{"formula": "HfZrAl", "sg": "Pm", "xc": "WC", "remark": "doubtful: it includes the strain energy of another functional's geometry", "formation energy referenced to the P6̄2m phases of Zr₂Al and Hf₂Al [meV/atom]": 9.757}